Q: What does LDA give for the (10-10) surface of Y3CuAl3Ge2 (P-62m) (18.1 Å film)?
A: The D(E) averaged from about 0.2 eV below to about 0.2 eV above E_F is 0.426 states/eV per atom.

Task: estimate the PBEsol result for a neutral Hf vacancy (site 2 of 2) in Hf3FePt12 (P4/mmm) (32-atom cell).
Answer: D(E) averaged from about 0.4 eV below to about 0.4 eV above E_F 0.641 states/eV per atom, spin polarization near the Fermi level -8.52 %, net μ_spin per cell 9.358 μB and maximum local spin moment 3.447 μB

Q: What does LDA give for the tetragonal RhNi(100) surface (I4₁/amd, No. 141) (7.2 Å film)?
A: The electron work function is 5.4 eV.

Task: estimate the r2SCAN+D3(BJ)-ATM result for the Arᵢ⁰ defect in trigonal NbVI₆ (P-31m, No. 162) (24-atom cell).
Answer: calculated gap between the highest occupied and lowest unoccupied levels 0.137 eV

Q: What does HSE06 give for the monoclinic RuSbAs(010) surface (P2₁/c, No. 14) (12.8 Å film)?
A: The calculated direct gap E_g,dir is 0.665 eV.

Q: What does HSE12 give for tetragonal Mg₄Y₅Ag (P4/mmm, No. 123)?
A: The D(E) averaged from about 0.4 eV below to about 0.4 eV above E_F is 0.697 states/eV per atom.

Task: estimate the r2SCAN+SOC result for monoclinic Y₃Ag₂Si₄ (C2/m, No. 12).
Answer: D(E) averaged from about 0.4 eV below to about 0.4 eV above E_F 0.343 states/eV per atom

Q: What does HSE06 give for the tetragonal Cs₂SnCl₃Br(100) surface (I4mm, No. 107) (13.7 Å film)?
A: The average nearest-neighbour interatomic distance is 3.002 angstrom, the film thickness (nucleus to nucleus) is 11.27 angstrom and the minimum atomic pair distance r_min is 2.631 angstrom.